First-principles data

formula, system, theory, remark, result
bare Cu(111) surface, "Cl atom (bonded to Si, and to Cu of the surface; one of 2 alike) of intact adsorbed SiCl3, coverage = 1.14/nm2", r2SCAN+rVV10, -, length of the Cl–Si bond 2.12 Å; Cl(adsorbate)-Cu(surface) bond distance 2.72 Å; height relative to the topmost heavy atom of the surface before adsorption 2.7 Å
bare Ir(111) surface, "Cl atom (bonded to Si) of intact adsorbed SiMe2Cl2, coverage = 0.98/nm2", r2SCAN+rVV10, "at best metastable, as a reacted form is lower", length of the Cl–Si bond 2.05 Å; height relative to the topmost heavy atom of the surface before adsorption 5.8 Å
bare Al(111) surface, "Cl atom (in Cl5Si2; bonded to Si; one of 4 alike) of reacted Si2Cl6 (split into Cl5Si2 (on Al) and Cl (on Al)), coverage = 0.91/nm2", r2SCAN+rVV10, other products may be lower, length of the Cl–Si bond 2.03 Å; height relative to the topmost heavy atom of the surface before adsorption 5.8 Å